## CoPt2Ni in Pmmm, -4.5% biaxial strain in the (001) plane, other dimensions held
AM05 results
near-Fermi-level density of states (DOS, window half-width ≈ 0.2 eV): 1.257 states/eV per atom
avg. Fermi velocity v$_F$: 3.110 10⁵ m/s
spin polarisation near the Fermi level: -18.54 %
largest local magnetic moment (spin contribution): 1.617 μ_B

## C1 N1 Nb2 in Pmm2
DFT-PBE results
lattice parameter a: 2.868 angstrom
b lattice parameter: 3.014 angstrom
lattice parameter c: 5.203 angstrom
crystal density: 7.819 g/cm³
⟨d$_{NN}$⟩: 2.244 angstrom
shortest bond length from N to its first coordination sphere: 2.252 angstrom

## W3MoO12 in I4mm, -2.4% uniaxial strain along [110], other dimensions held
DFT-PBEsol results
computed direct band gap: 0.348 eV

## Cu2ScGaO4 in P-3m1
DFT-PBEsol results
remark: without LO-TO splitting
ω$_{max}$(Γ): 744 cm-1

## Ag3 Au1 Ga1 In3 in Amm2
DFT-PBE results
V/N: 20.5 Å³ per atom

## Cd3Se2Te in Cmc21, -3.6% uniaxial strain along [100]
DFT-PBE results
computed band-gap energy: 0.56 eV

## Bi1 Na1 Te2 in I4$_1$/amd, +6.75% shear strain between [110] and [001]
DFT-r2SCAN results
remark: doubtful: the cells may differ in a second way, such as a distortion that only some of them made, so their differences needn't come from the stated change
⟨d$_{NN}$⟩: 3.009 angstrom
shortest bond length from Na to its first coordination sphere: 3.149 angstrom
longest Na–neighbour distance in the first coordination sphere: 3.381 angstrom

## rhombohedral lithium niobate in R3c, +3% biaxial strain in the (0001) plane, other dimensions held
DFT (LDA) results
strain energy E$_s$: 13.85 meV/atom
average in-plane stress (tensile positive): 7.211 GPa

## CoSbO4 in I-4m2, -0.8% biaxial strain in the (100) plane
DFT-PBEsol results
V/N: 11.8 Å³ per atom

## N5 Sc3 Y2 in C2/m, +0.75% biaxial strain in the (001) plane
DFT-PBEsol results
lattice parameter a: 10.41 angstrom
b lattice parameter: 4.690 angstrom
lattice parameter c: 7.331 angstrom
crystal density: 5.036 g/cm³
⟨d$_{NN}$⟩: 2.257 angstrom
shortest bond length from Y to its first coordination sphere: 2.313 angstrom

## C1 Hf1 N1 Zr1 in P2$_1$/m
DFT-PBEsol results
near-Fermi-level density of states (DOS, window half-width ≈ 0.2 eV): 0.254 states/eV per atom

## rhombohedral aluminum carbide
DFT-PBE results
computed band-gap energy: 1.32 eV
lab value: band gap 2.0 eV (approximate value)